First-principles data

GGA-PBE predicts that tetragonal Pb3Mg3S2Se4 in P4mm has a formation energy of -0.83 eV/atom.
SevenNet-l3i5 (machine-learned potential) predicts that trigonal MgZnO2 in P3m1 has a formation energy of -2.04 eV/atom.
GGA-PBE gives hexagonal BaBe3O4 in P-62c a formation energy of -2.71 eV/atom.
MS2 gives orthorhombic Pd2InAs in Pmn21 (remark: doubtful: it includes the strain energy of another functional's geometry) a formation energy of -0.48 eV/atom.
SCAN gives tetragonal Mg2Co3Pt3C2 in P-4m2 (remark: doubtful: it includes the strain energy of another functional's geometry) a formation energy of -0.15 eV/atom.
GGA-PBEsol predicts that orthorhombic PdVSi2 in Pmc21 (remark: doubtful: it includes the strain energy of another functional's geometry) has a formation energy of -0.42 eV/atom.
PET-OMat-S+D3(BJ) (machine-learned potential) gives hexagonal GaTaC2 in P63mc a formation energy of 0.32 eV/atom.
r²SCAN gives monoclinic SnPt3S4Se4 in P2/m (remark: doubtful: it includes the strain energy of another functional's geometry) a formation energy of -0.41 eV/atom.
GGA-PBEsol gives GaAl2P3 in Imm2 a formation energy of -0.51 eV/atom.
rVV10 predicts that monoclinic SnZnO2 in P21/m has a formation energy of -1.33 eV/atom.
PBE+U predicts that orthorhombic potassium nickel phosphate (KNiPO4) in Pna21 has a formation energy of -2.34 eV/atom.
WC predicts that rhombohedral TaVCN in R3m (remark: doubtful: it includes the strain energy of another functional's geometry) has a formation energy of -0.89 eV/atom.